| Crystal | Symmetry | System | Theory | Remark | Result |
|---|---|---|---|---|---|
| amorphous In-Ga-O with In:Ga = 1:5 | - | O atom (neighbours Ga at 1.86 Å (which has 5 O), Ga at 1.93 Å (4 O), In at 2.07 Å (6 O); 3.8 Å from the defect) at an O vacancy holding two H (charge 0; as two H on metals; the missing O was bonded to 3 Ga; nearest metals Ga at 2.0 Å, Ga at 2.0 Å, Ga at 2.5 Å, Ga at 3.2 Å and Ga at 3.6 Å) | DFT (r2SCAN) | not checked against measurements; a learned potential made the glass; with the core hole its sign may differ | O 1s XPS binding energy shift (initial-state approximation) referenced to the mean of all O sites in the defect-free film -0.39 eV; ΔEB(O 1s, initial state) with respect to the same site in the defect-free cell 0.32 eV |
| CoSi2 | Fm-3m | Ru diffusing by the vacancy mechanism, on Co's site, paired with a vacancy of Co | DFT (r2SCAN) | this method missed its lab check; an upper bound | activation energy for diffusion with a frozen-in vacancy concentration 2.14 eV |
| N on O's site in amorphous In-Ga-Zn oxide (In:Ga:Zn = 1:1:4) | - | at an O site originally bonded to Ga at 1.84 Å, Ga at 1.88 Å, Zn at 2.02 Å, Zn at 2.25 Å | HSE06 (relaxed in HSE06) | a learned potential made the glass; not checked against measurements, and a related check on crystals missed; one site in one model; includes a lasting rearrangement of the glass | reaction energy ΔE for V_O (charge 0) + ½N2 → filled site (charge -1) with EF at the conduction band minimum (negative if favourable) 0.11 eV; reaction energy ΔE for V_O (charge +2) + ½N2 → filled site (charge -1) with EF at the conduction band minimum (negative if favourable) -0.20 eV |
| the gas-phase dissociative electron attachment e⁻ + TiCl3(NHMe) → TiCl2(NHMe) + Cl⁻ | - | - | PBE0-D3(BJ)//ωB97X-D3(BJ) | not checked against measurements | minimum energy thermochemically required for the reaction at 0 K 0.52 eV |
| t-HfO2 (112) slab in vacuum (P42/nmc, 16 cation layers) | - | indexed on a 3.6 × 3.6 × 5.2 Å cell, bare, held to its symmetry | r2SCAN+rVV10 | not checked against measurements; keeps its phase only while its symmetry is held | surface energy γ (mean of both faces) 2.10 J m⁻²; relative energy with the bulk monoclinic (P21/c) phase set to zero 424.9 meV per cation; ΔE above the lowest-energy configuration found for the same film 85 meV per cation; magnitude of the vacuum-level step across the film 0.00 eV |
| Co | P63/mmc | free-standing 0.58 nm diameter [0001] nanowire, 10 atoms per repeat | RPBE on rescaled PBEsol geometries | a lower magnetic state may have been missed | N(EF) 1.40 states/(eV atom) |
| β-MgPd3 | Pm-3m | - | RPBE | - | a 4.0096 Å |
| F interstitial in amorphous In-Ga-Zn-O (In:Ga:Zn = 3:1:2) | - | at a site where it rests at charge -1 as a fluoride ion, with F bonded to Zn at 1.94 Å, In at 2.18 Å, Fermi level at the conduction band minimum, against ½F2 | DD-PBE0 | a learned potential made the glass; not checked against measurements; one site in one model | formation energy in charge state -1 -3.23 eV |
| gas-phase reaction SiMeCl3 + HF → SiMeFCl2 + HCl | - | - | transition-state theory on r2SCAN-D4//PBE0-D3(BJ) | not checked against measurements; the barrier from the reactants' complex may be much higher | log10 of the rate per molecule in s⁻¹ at a co-reactant partial pressure of 100 Pa and 200 °C -8.5; log10 of the rate per molecule in s⁻¹ at a co-reactant partial pressure of 100 Pa and 300 °C -6.6; log10 of the rate per molecule in s⁻¹ at a co-reactant partial pressure of 100 Pa and 400 °C -5.1 |
| [OsO4(H2O)]⁰(aq) | - | trigonal bipyramidal, singlet | ωB97M-V/SMD//B3LYP-D4 with 12 explicit outer waters | a relaxation didn't converge | total charge on the outer waters from IAO population analysis 0.08 e |
| isolated neutral Nb–Rh diatomic system | - | lowest electronic state found, spin-unrestricted | scalar-relativistic r2SCAN | - | ⟨S**2⟩ at r = 0.7 Å 2.57; ⟨S**2⟩ at r = 0.8 Å 2.03; ⟨S**2⟩ at r = 0.9 Å 2.03; ⟨S**2⟩ at r = 1 Å 2.02; ⟨S**2⟩ at r = 1.1 Å 2.06; ⟨S**2⟩ at r = 1.2 Å 2.01 |
| beta-Si3N4 | - | Bi at the Si position (Bi_Si), net spin 1 μB at charge 0 and 0 μB at charge -1, in a metastable form at charge 0 | hybrid DFT (HSE06) | it has rearranged away from the named sites; one charge is never the lowest (negative U) | (0/-) acceptor level above the valence band 1.73 eV; (0/-) acceptor level below the conduction band 4.03 eV |
| the reaction CH3C(CH)NC(CH3)(O)O* → CH3C(CH)N* + CH3C(O)O* on Cu(111) | - | - | r2SCAN+rVV10//rev-vdW-DF2 | not checked against measurements | energy of reaction with all species adsorbed separately -0.77 eV |
| the aqueous equilibrium [Zr(OH)4(H2O)2] + CH2O2 ⇌ [Zr(CHO2)(OH)3(H2O)2] + H2O | - | ligand, in any protonation state: formate | ωB97M-V/SMD//B3LYP-D4 with no outer waters | not checked against measurements, and ωB97M-V/SMD's mean absolute error on binding constants is 8.1 log units | log Keq at 25 °C 5.9; ΔrG⦵(25 °C) -33.9 kJ mol⁻¹ |
| the gas-phase dissociation CF3O → COF2 + F | - | parent molecule: trifluoromethoxy radical | B2GP-PLYP-D3(BJ)//ωB97X-D3(BJ) | not checked against measurements | 0 K bond dissociation energy 0.95 eV |
| SiClN(C(CH3)(NCH3))(CH3) adsorbed on Si-terminated IrSi(011) (axes b < a < c) | - | - | optB88-vdW//rev-vdW-DF2 | the same calculation in rev-vdW-DF2 missed its lab check | formation energy referenced to gas-phase CH4, NH3, SiH4, HCl and H2 -0.01 eV |
| W in place of one Ti atom in the top plane of the Si/Ti-terminated C54-TiSi2(131) surface | - | axes a < b < c | r2SCAN+rVV10 on rescaled rev-vdW-DF2 geometries | the same calculation in rev-vdW-DF2 missed its lab check on pure metals | substitution energy E_sub (W on the Ti site, elemental solid reference states) 1.32 eV; solute segregation energy (zero at the corresponding site 4.6 Å deep, negative where this site is more stable) 0.71 eV |
| Mo_n (n = 2) on a fluorinated α-Al2O3(0001) slab with 15.3 bridging F per nm² | - | unreacted with the surface | rev-vdW-DF2 | the same calculation in r2SCAN+rVV10 missed its lab check | energy of the heaped or upright form less the flat-lying form 0.01 eV |
| monoclinic ZrO2 | P21/c | Mg at the Zr position (Mg_Zr), charge -1, spin 1/2, about C1 symmetry, nucleus: O with 3 Zr at 2.05 to 2.20 Å, 2.71 Å from the atom with the most spin | DD-PBE0 on HSE06 geometries | this charge is never the stable one | ¹⁷O Fermi contact term -10.3 MHz; ¹⁷O anisotropic HFCC A_aniso (A∥ = A_iso + 2A_aniso) -9.05 MHz; net spin within the atom's Voronoi cell 0.051 electrons |
| gaseous BMe3(NH3) | - | name: amminetrimethylboron | B2GP-PLYP-D3(BJ)//ωB97X-D3(BJ) | not checked against measurements | vertical ionization potential 9.59 eV; adiabatic ionisation energy 8.38 eV |
| H/Si(110) at a coverage of one H on every top-layer Si atom | - | etch step (*Si)(*SiH)SiH2 + H(g) → (*SiH)SiH3 + *Si• (H• breaking the Si-Si back bond; once the site has reacted with 1 H2), 1.25 nm² cell | r2SCAN+rVV10 | - | equilibrium length of the product's new Si-H bond 1.48 Å |
| B-substituted SiGe (F-43m, 0.926% B occupancy on the Ge site, 2.2×10²⁰ cm⁻³) | - | ordered alloy, periodic array of neutral dopants, at the undoped r2SCAN lattice, no spin-orbit coupling | LAK on r2SCAN geometries | not checked against measurements | EV − EF (undoped host with the same number of holes in jellium) 0.134 eV |
| atomic O adsorbed on Si-terminated tetragonal MoSi2(112) precovered with 7.3 O per nm² | - | 1.24 nm² cell | rev-vdW-DF2 | this method missed its lab check on clean surfaces; the surface itself rearranges; the layer rearranges into a lower form than its reference; the layer has a lower arrangement that the search missed; may include a further rebuilding of the surface | energy of formation from H2O(g) and H2(g) -2.26 eV; E_ads − E_ads(clean surface), positive if weaker -1.37 eV |
| clean (110) facet of Mo | - | reaction Hf(NMe2)4 → C8H23HfN4* + H* (by C-H scission; Hf(NMe2)4 = tetrakis(dimethylamido)hafnium) at a full inhibitor layer of acetylacetone (enol) (bound by Hacac → C5H7O2* + ½ H2; 3.3 per nm²), less one molecule per cell,, 1.54 nm² cell | r2SCAN+rVV10 | not checked against measurements | reaction energy before product desorption, relative to the separated reactants -0.86 eV |